Computed values

When ScHf3 intermetallic in Pmm2 is calculated with r²SCAN, the ρλ along the worst axis is 29.0 ×10⁻¹⁶ Ω m².
We ran r²SCAN on Zr4C2PS in P-6m2 and found that its ρλ along the worst axis is 46.3 ×10⁻¹⁶ Ω m².
When Ca5MgZn4 in P4/mmm is calculated with r²SCAN, the ρλ along the worst axis is 13.5 ×10⁻¹⁶ Ω m².
We ran r²SCAN on Rh2Zn3 intermetallic in P4/m and found that its ρλ along the worst axis is 19.5 ×10⁻¹⁶ Ω m².